amorphous SiO2 with 4.1 OH per nm², dicarbonyl(cyclopentadienyl)(ethyl)ruthenium adsorbed on a full inhibitor layer of bis(dimethylamino)dimethylsilane (bound by SiMe2(NMe2)2 + H* → SiC4H12N* + C2H7N; 2.1 per nm²), 1.45 nm² cell; r2SCAN+rVV10 (remark: not checked against measurements; one patch of a glass that a learned potential made; the slab has a lower form); E_ads of the molecule (negative = bound): -0.78 eV
pristine W(110), reaction [C4H9S]* + MoOF4 → F* + [C4H9S]MoOF3* at a full inhibitor layer of butanethiol (bound by BuSH → C4H9S* + ½ H2; 6.1 per nm²), 1.48 nm² supercell; optB88-vdW//r2SCAN+rVV10 (remark: not checked against measurements; from a constrained structure, not a true saddle; the top may be a constrained point on the way into the layer); transition-state energy relative to the separated reactants: 0.97 eV
a-HfO₂ with a surface OH coverage of 6.7 per nm², reaction O-[C3H9Si]* + InMe3 → O-InMe2* + [C3H9Si]Me (InMe3 = trimethylindium) at a full inhibitor layer of (dimethylamino)trimethylsilane (bound by SiMe3(NMe2) + H* → SiC3H9* + C2H7N; 2.5 per nm²), less one molecule per cell,, 1.19 nm² supercell; ωB97M-V//r2SCAN+rVV10 (remark: not checked against measurements; one patch of a glass that a learned potential made); transition-state energy relative to the separated reactants: 1.22 eV; ΔE‡ (from the adsorbed state): 2.54 eV; reaction energy from the separated reactants to the adsorbed products: -0.22 eV; overall reaction energy, separated reactants to separated products: 0.30 eV
pristine Cu(111), reaction HfCp2Me2 → Hf(C5H5)2Me* + Me* (HfCp2Me2 = bis(cyclopentadienyl)dimethylhafnium) at a full inhibitor layer of acetic acid (bound by AcOH → C2H3O2* + ½ H2; 6.7 per nm²), less one molecule per cell,, supercell area 1.48 nm², p_gas = 10 Pa; transition-state theory on optB88-vdW//r2SCAN+rVV10 (remark: not checked against measurements; an unconfirmed saddle; the inhibitors move aside, over an unknown barrier; the product can fall back, so it assumes a further step that takes 1 s; with estimated vibrations); log₁₀ of the net reaction rate per surface site (s⁻¹) at 150 °C, side reactions ignored: -22.1; log₁₀ of the net reaction rate per surface site (s⁻¹) at 250 °C, side reactions ignored: -20.6; log₁₀ of the net reaction rate per surface site (s⁻¹) at 350 °C, side reactions ignored: -19.5
TiN(111), with a full layer of NH in the places of the next N, reaction N-H* + HfCp(NMe2)3 → N-Hf(NMe2)3* + CpH (HfCp(NMe2)3 = (cyclopentadienyl)tris(dimethylamido)hafnium), 0.93 nm² cell; r2SCAN+rVV10 (remark: not checked against measurements); reaction energy from the separated reactants to the adsorbed products: -0.55 eV; overall reaction energy, separated reactants to separated products: -0.03 eV; energy cost of desorbing the volatile by-product: 0.52 eV
amorphous WO3 with 4.1 OH per nm² (a model of tungsten's native oxide), carrying the product of Ru(PhEt)(Et-chd) → Ru(PhEt)* + Et-chd, reaction Ru(PhEt)* + H2 → Ru(H2)* + PhEt, 1.46 nm² cell; r2SCAN+rVV10 (remark: one patch of a glass that a learned potential made; the precursor's own reaction is doubtful; the saddle covers only an earlier part of the step); net Bader charge of the reacting Ru atom at the TS: 1.01 e
hydroxylated wurtzite ZnO(0001), with 5.6 bridging OH per nm², reaction MoO2Cl2 → MoO2Cl* + Cl* at a full inhibitor layer of (dimethylamino)trimethylsilane (bound by SiMe3(NMe2) + H* → SiC3H9* + C2H7N; 2.8 per nm²), 1.44 nm² cell; optB88-vdW//r2SCAN+rVV10 (remark: not checked against measurements; the polar slab has an unscreened field; the top may be a constrained point on the way into the layer); transition-state energy relative to the separated reactants: 0.40 eV; shift of the transition-state energy by the inhibitor, inhibited less uninhibited surface, each at its best site: 3.53 eV
amorphous MoO3 with 4.1 OH per nm² (a model of molybdenum's native oxide), reaction Ru(EtCp)2 → C14H17Ru* + H* (by C-H scission; Ru(EtCp)2 = bis(ethylcyclopentadienyl)ruthenium) at a full inhibitor layer of butanethiol (bound by BuSH + OH* → C4H9S* + H2O; 4.1 per nm²), 1.46 nm² cell; HSE06-D3(BJ)//r2SCAN+rVV10 (remark: not checked against measurements; a higher saddle may lie on the way; a surface atom is drawn up, over an unknown barrier; from a constrained structure, not a true saddle; its electronic state is in doubt; one patch of a glass that a learned potential made); transition-state energy relative to the separated reactants: 1.27 eV; ΔE‡ (from the adsorbed state): 2.21 eV; shift of the transition-state energy by the inhibitor, inhibited less uninhibited surface, each at its best site: 1.27 eV